Calculated properties

gaseous Sn(OAc)2⁻ (doublet, rearranged, anion of: bis(acetato)tin) was studied in ωB97X-D3(BJ), where its Hirshfeld charge of the tin atom equals 0.06 e and its unpaired spin population on tin from Hirshfeld analysis equals 0.88.

gaseous SnHI2 (name: hydridodiiodotin) was studied in ωB97X-D3(BJ), where its Hirshfeld charge of the tin atom equals 0.30 e, its Hirshfeld charge of the hydrogen atom equals -0.06 e, its partial charge per I atom (Hirshfeld) equals -0.12 e, its unpaired spin population on tin from Hirshfeld analysis equals 0.59, its unpaired spin population on hydrogen from Hirshfeld analysis equals 0.10 and its unpaired spin population on each iodine from Hirshfeld analysis equals 0.15.